{"formula": "Ir3Ge", "sg": "Pm-3m", "xc": "rVV10", "lowest zone-center optical phonon frequency (negative if imaginary) [cm-1]": 42.08}
{"formula": "PdSn3P4", "sg": "I-42m", "xc": "SevenNet-l3i5 (machine-learned potential)", "lowest zone-center optical phonon frequency (negative if imaginary) [cm-1]": 33.92}
{"formula": "HfRhPtZn", "sg": "I-4m2", "xc": "PET-OMat-S (machine-learned potential)", "lowest zone-center optical phonon frequency (negative if imaginary) [cm-1]": 122.5}
{"formula": "CoTa₂Zn", "sg": "P4/mmm", "xc": "DFT (PBEsol)", "lowest zone-center optical phonon frequency (negative if imaginary) [cm-1]": 100.4}
{"formula": "InBr", "sg": "Cmcm", "case": "-3% biaxial strain in the (010) plane", "xc": "DFT (LDA)", "lowest zone-center optical phonon frequency (negative if imaginary) [cm-1]": 27.67}
{"formula": "C₁₄H₄S₁₂", "sg": "P1̄", "case": "under an applied pressure of 4 GPa", "xc": "r²SCAN+D3(BJ)", "lowest zone-center optical phonon frequency (negative if imaginary) [cm-1]": 67.75}
{"formula": "InMn₂Ti", "sg": "P4/mmm", "xc": "DFT (PBEsol)", "remark": "doubtful", "lowest zone-center optical phonon frequency (negative if imaginary) [cm-1]": 120.6}
{"formula": "Fr2PtH4", "sg": "I4/mmm", "xc": "DFT (PBEsol)", "lowest zone-center optical phonon frequency (negative if imaginary) [cm-1]": 24.78, "orientationally averaged electronic relative permittivity εr,∞": 3.203, "directionally averaged long-wavelength refractive index": 1.790, "birefringence Δn (ne − no)": -0.018}
{"formula": "Au4CuGa", "sg": "Cmmm", "xc": "DFT (PBEsol)", "lowest zone-center optical phonon frequency (negative if imaginary) [cm-1]": 62.60}
{"formula": "Au₅InS₄", "sg": "P1̄", "xc": "PET-OMat-S (machine-learned potential)", "lowest zone-center optical phonon frequency (negative if imaginary) [cm-1]": 27.94}
{"formula": "IrNi₆Pt", "sg": "P4/mmm", "xc": "SevenNet-l3i5 (machine-learned potential)", "lowest zone-center optical phonon frequency (negative if imaginary) [cm-1]": 91.97}
{"formula": "Ag₄CdSc₅", "sg": "P4/mmm", "xc": "PET-OMat-S (machine-learned potential)", "lowest zone-center optical phonon frequency (negative if imaginary) [cm-1]": 47.08}
{"formula": "Bi₂S₄Sr₃Te₂", "sg": "R3̄m", "xc": "HSE06+D3(BJ)", "lowest zone-center optical phonon frequency (negative if imaginary) [cm-1]": 26.24}
{"formula": "HgS₂SeZn₂", "sg": "R3m", "xc": "PET-OMAD-S+D3(BJ) (machine-learned potential)", "lowest zone-center optical phonon frequency (negative if imaginary) [cm-1]": 22.83}
{"formula": "Co₇V₅", "sg": "C2/m", "xc": "PET-OMat-S (machine-learned potential)", "lowest zone-center optical phonon frequency (negative if imaginary) [cm-1]": 89.76}
{"formula": "B₄N₅Sc", "sg": "Imm2", "xc": "PET-MAD-S 1.6 (machine-learned potential)", "lowest zone-center optical phonon frequency (negative if imaginary) [cm-1]": 159.3}